## MgZn<sub>3</sub>S<sub>2</sub>Te<sub>2</sub> (11-20) (P3m1), t<sub>film</sub> = 8.3 Å
PBE results
CBM depth below vacuum: 3.50 eV

## Ga<sub>3</sub>PAsSb (11-20) (P3m1), t<sub>film</sub> = 8.2 Å
PBE results
CBM depth below vacuum: 3.90 eV

## ordered In<sub>0.5</sub>Ga<sub>0.5</sub>N (11-20) (P3m1), t<sub>film</sub> = 10.1 Å
PBEsol results
CBM depth below vacuum: 4.69 eV

## Al<sub>2</sub>GaAs<sub>3</sub> (11-20) (P3m1), t<sub>film</sub> = 6.0 Å
PBEsol results
CBM depth below vacuum: 5.06 eV

## 2H epsilon-GaSe, 2D sheet, 1L
LDA results
CBM depth below vacuum: 4.18 eV
experiment: GaSe (phase not stated): electron affinity 3.35 eV

## YNbO4 (P2/c), (001) surface, 10.5 Å film
PBEsol results
CBM depth below vacuum: 3.73 eV

## HfO2 (Pbca), (001) surface, 10.1 Å film
HSE06@PBE results
CBM depth below vacuum: 3.28 eV
experiment: HfO2 (phase not stated): electron affinity 2.7 eV

## CdHgZn<sub>2</sub>S<sub>4</sub> (11-20) (P3m1), t<sub>film</sub> = 6.0 Å
vdW-DF-cx results
CBM depth below vacuum: 3.77 eV

## scheelite-type PbWO<sub>4</sub> (001) (I4<sub>1</sub>/a), t<sub>film</sub> = 9.0 Å
rev-vdW-DF2 results
CBM depth below vacuum: 4.17 eV

## ordered W<sub>0.5</sub>Mo<sub>0.5</sub>Se<sub>2</sub>, 2D sheet
PBE results
CBM depth below vacuum: 3.63 eV

## SnGeSe4, sheet
HSE06@PBE results
CBM depth below vacuum: 5.49 eV

## CdHgCl4 (C2/m), sheet, 2 layers
LDA results
CBM depth below vacuum: 5.38 eV